First-principles data

PET-OMAD-S (machine-learned potential) predicts that the (11-20) surface plane of trigonal Y3Sb2Se (space group P-3m1) (film thickness 4.2 Å) has a surface energy of 0.95 J/m².
GAM gives the (11-20) surface plane of rhombohedral Sc4PdZnGa2 (space group R-3m) (film thickness 11.7 Å) (remark: doubtful: it includes the strain energy of another functional's geometry) a surface energy of 1.49 J/m².
PET-MAD-S 1.6+D3(BJ) (machine-learned potential) gives the (110) surface plane of cubic NaBaHgBi (space group F-43m) (film thickness 11.3 Å) a surface energy of 0.46 J/m².
HSE12s gives the (100) surface plane of monoclinic Hf2TiMoSi2 (space group P21/m) (film thickness 13.8 Å) (remark: doubtful: it includes the strain energy of another functional's geometry) a surface energy of 2.69 J/m².